With GAM, we obtain for PbTl2MoWO8 (R3m, rhombohedral) a hole mass (harmonic mean over directions) of 1.416 m_e. With evGW0@r2SCAN, we obtain for K4CdCl6 (potassium cadmium chloride) (R-3c, rhombohedral) (-3% equibiaxial strain in (0001)) a calculated band gap of 7.2 eV. With r2SCAN meta-GGA, we obtain for HfNb2WC4 (hafnium niobium tungsten carbide) (R3m, rhombohedral) a density of states within about 0.2 eV of the Fermi level of 0.309 states/eV per atom, a shear modulus (Hill average) of 214.6 GPa, a Young's modulus (Hill average) of 523.7 GPa, an elastic constant C11 of 587.2 GPa, an elastic constant C12 of 156.0 GPa and an elastic constant C13 of 191.3 GPa. Calculations on Lu4CSe3 (Cmmm, orthorhombic) with DFT (PBEsol) yield a volume of 20 Å³/atom. With MACE-MPA-0 (machine-learned potential), we obtain for the Ti-Pt-Ni-Al compound Ti4PtNiAl6 (Imm2, orthorhombic) a volume of 15 Å³/atom. With PET-OMat-S (machine-learned potential), we obtain for PtZn2Ge (platinum zinc germanide) (P6_3/mmc, hexagonal) a volume of 17 Å³/atom. Calculations on Mn3GaVSe8 (manganese gallium vanadium selenide) (R3m, rhombohedral) with PBEsol+DMFT yield a largest lasting moment of a d shell in the paramagnet of 2.338 μB and a largest instantaneous moment of a d shell of 2.789 μB. With DFT (PBEsol), we obtain for the Rh-Ir-Ni-Ru compound Rh4Ir6NiRu (P-1, triclinic) a density of 17.61 g/cm³, a mean distance to the nearest neighbour of 2.643 Å, a lattice constant a of 4.645 Å, a lattice constant b of 5.353 Å, a lattice constant c of 7.063 Å and a mean distance from the Ir site to its 12 nearest neighbours of 2.682 Å. With r2SCAN+rVV10, we obtain for InNbO4 (indium niobium oxide) (P-1, triclinic) (remark: doubtful: the cell isn't fully relaxed) an energy relative to the P2/c order of 56.28 meV/atom. With r2SCAN+D4, we obtain for InGa3Al3As7 (indium gallium aluminum arsenide) (R3m, rhombohedral) (-0.75% equibiaxial strain in (0001)) a hole mass (harmonic mean over directions) of 0.257 m_e, an energy relative to the unstrained cell of 1.361 meV/atom and a mean in-plane stress, positive in tension of -1.263 GPa. Calculations on HfPd2NiGe2 (hafnium palladium nickel germanide) (P-4m2, tetragonal) with DFT-LDA yield a density of states within about 0.2 eV of the Fermi level of 0.635 states/eV per atom. Calculations on Tl4SiGeS10 (P1, triclinic) with HSE06 hybrid DFT yield a calculated band gap of 1.9 eV. Calculations on AlSiSb (P3m1, trigonal) (under biaxial strain of +3% in the (11-20) plane, other dimensions fixed) with r2SCAN meta-GGA (remark: doubtful: the gap is so narrow that the bands may be crossed or inverted) yield a calculated band gap of 0.1 eV. Calculations on ordered Sn0.5Ge1.5Pb3 (I-4m2, tetragonal) (-3% equibiaxial strain in (001)) with r2SCAN meta-GGA yield a lattice constant a of 4.458 Å, a lattice constant c of 34.59 Å, a density of 7.631 g/cm³, a mean distance to the nearest neighbour of 2.781 Å, a shortest distance from Sn to its first shell of neighbours of 2.882 Å and a longest distance from Sn to its first shell of neighbours of 2.882 Å. With r2SCAN+SOC, we obtain for Fr4HgP2 (francium mercury phosphide) (R-3m, rhombohedral) a formation energy of -0.4 eV/atom. Calculations on TlHgF3 (thallium mercury fluoride) (Pm-3m, cubic) with r2SCAN meta-GGA yield an onset of strong absorption (10 per μm) of 4.024 eV, a reflectance at 589 nm of 10.12 %, a refractive index at 589 nm of 1.933, an extinction coefficient at 589 nm of 0.000, a refractive index at 193 nm of 1.812 and an extinction coefficient at 193 nm of 0.494.